According to DFT (r2SCAN), monoclinic CaSbO2I (P21/m, #11) has an avg. Bader vol. (Ca) of 13.2 Å^3, an avg. Bader vol. (Sb) of 20.6 Å^3, an avg. Bader vol. (O) of 15.3 Å^3 and an avg. Bader vol. (I) of 46.7 Å^3.